First-principles data

compound; case; method; remark; result
non-crystalline In-Zn oxide of metal composition In:Zn = 1:3; "O atom (bonded to 3 In and 1 Zn; 3.88 Å from the defect) at interstitial H (charge -1; as a hydroxyl; nearest metals Zn at 2.4 Å, Zn at 2.9 Å, In at 2.9 Å, Zn at 2.9 Å and In at 3.0 Å)"; HSE06 on r2SCAN geometries; "such values missed their lab check; a learned potential made the glass; it may ionize in a larger cell; metals trap two of the electrons, and in HSE06 such forms are almost never as stable as charge +1; includes a lasting rearrangement of the glass"; ¹⁷O quadrupole coupling C_Q (eQV_zz/h) 4.25 MHz
low-density amorphous InGaZnO4 (5.53 g/cm³); "O atom (bonded to 2 Ga; to 2 Ga and 1 Zn without the defect; 3.51 Å from the defect) at an O vacancy (charge +2; the missing O was bonded to 1 In, 1 Ga and 2 Zn; nearest metals Zn at 1.5 Å, Ga at 2.3 Å, In at 2.4 Å, Ga at 3.2 Å and Zn at 3.3 Å)"; HSE06 on r2SCAN geometries; "such values missed their lab check; a learned potential made the glass"; ¹⁷O quadrupole coupling C_Q (eQV_zz/h) 4.86 MHz
non-crystalline In-Zn oxide of metal composition In:Zn = 1:5; "O atom (bonded to 2 In and 2 Zn; 3.62 Å from the defect) at an O vacancy holding one H (charge -1; as H on metal; the missing O was bonded to 1 In and 3 Zn; nearest metals Zn at 1.8 Å, Zn at 2.0 Å, Zn at 2.2 Å, In at 2.7 Å and Zn at 3.0 Å)"; LAK on r2SCAN geometries; "such values missed their lab check; a learned potential made the glass; it may ionize in a larger cell; metals trap two of the electrons, and in HSE06 such forms are almost never as stable as charge +1; includes a lasting rearrangement of the glass; the sign means little, as η is near 1"; ¹⁷O quadrupole coupling C_Q (eQV_zz/h) 1.55 MHz
amorphous In-Ga oxide (In:Ga = 1:5); "O atom (bonded to 1 In and 2 Ga; 4.00 Å from the defect) at an O vacancy (charge +2; the missing O was bonded to 4 Ga; nearest metals Ga at 2.2 Å, Ga at 2.3 Å, Ga at 3.1 Å, Ga at 3.1 Å and Ga at 3.1 Å)"; LAK on r2SCAN geometries; "such values missed their lab check; a learned potential made the glass; includes a lasting rearrangement of the glass"; ¹⁷O quadrupole coupling C_Q (eQV_zz/h) 6.12 MHz
amorphous In-Zn oxide (In:Zn = 2:1); "O atom (bonded to 3 In; 2.93 Å from the defect) at an O vacancy (charge 0; the missing O was bonded to 3 In; nearest metals In at 1.6 Å, In at 2.0 Å, In at 2.4 Å, Zn at 3.1 Å and In at 3.5 Å)"; HSE06 on r2SCAN geometries; "such values missed their lab check; a learned potential made the glass"; ¹⁷O quadrupole coupling C_Q (eQV_zz/h) -3.10 MHz
glassy In2O3; "O atom (bonded to 4 In; 3.91 Å from the defect) at interstitial H (charge +1; as a hydroxyl; nearest metals In at 2.5 Å, In at 2.6 Å, In at 2.7 Å, In at 2.8 Å and In at 2.9 Å)"; r²SCAN; "such values missed their lab check; a learned potential made the glass; the sign means little, as η is near 1"; "¹⁷O quadrupole coupling C_Q (eQV_zz/h) -1.52 MHz; electric-field-gradient (EFG) asymmetry η 0.90"
non-crystalline In-Zn oxide of metal composition In:Zn = 5:1; "O atom (bonded to 2 In and 1 Zn; 2.92 Å from the defect) at an O vacancy holding two H (charge 0; as two H on metals; the missing O was bonded to 2 In and 1 Zn; nearest metals Zn at 1.9 Å, In at 2.2 Å, In at 2.4 Å, Zn at 3.2 Å and In at 3.4 Å)"; r²SCAN; "such values missed their lab check; a learned potential made the glass; the structure isn't a minimum in HSE06; the sign means little, as η is near 1"; "¹⁷O quadrupole coupling C_Q (eQV_zz/h) 4.41 MHz; electric-field-gradient (EFG) asymmetry η 0.94"
non-crystalline In-Zn oxide of metal composition In:Zn = 1:2; "O atom (bonded to 2 In and 2 Zn; 3.50 Å from the defect) at an O vacancy holding two H (charge 0; as two H on metals; the missing O was bonded to 1 In and 3 Zn; nearest metals Zn at 1.8 Å, In at 1.8 Å, Zn at 2.2 Å, Zn at 2.7 Å and In at 3.2 Å)"; r²SCAN; "such values missed their lab check; a learned potential made the glass"; "¹⁷O quadrupole coupling C_Q (eQV_zz/h) -3.35 MHz; electric-field-gradient (EFG) asymmetry η 0.32"